Computed values

When the sodium aluminum tin germanide NaAlSn<sub>4</sub>Ge (P1) is calculated with r²SCAN+rVV10, the B<sub>0</sub> is 45 GPa.